DFT-r2SCAN run on low-density amorphous structure of InGaZnO4 at 5.24 grams per cubic centimetre, In atom (bonded to 5 O; 3.96 Å from the defect) at an O vacancy holding two H (charge 0; as two H on metals; the missing O was bonded to 1 In, 1 Ga and 1 Zn; nearest metals Ga at 1.7 Å, Zn at 2.0 Å, In at 2.6 Å, Zn at 3.0 Å and In at 3.6 Å) (remark: such values missed their lab check, which had only other elements; a learned potential made the glass; includes a lasting rearrangement of the glass) finished: quadrupole coupling C_Q of ¹¹⁵In = 252 MHz, field-gradient asymmetry η = 0.26
HSE06 on r2SCAN geometries run on amorphous multicomponent oxide with In, Ga and Zn cations in a mole ratio of 1:1:2, In atom (bonded to 6 O; 3.64 Å from the defect) at an O vacancy with one H 4.3 Å away (charge -1; as H on metal; the missing O was bonded to 2 In and 2 Zn; the metals nearest to the vacant site are In at 1.7 Å, Zn at 1.9 Å, Zn at 2.0 Å, Zn at 2.6 Å and Zn at 3.3 Å) (remark: such values missed their lab check, which had only other elements; a learned potential made the glass; it may ionize in a larger cell; metals trap two of the electrons, and in HSE06 such forms are almost never as stable as charge +1; includes a lasting rearrangement of the glass) finished: quadrupole coupling C_Q of ¹¹⁵In = 147 MHz